Simulation summary

At the DFT (r2SCAN) level, WMgNaN₃ in Pca2₁ shows an E_form of -0.80 eV/atom.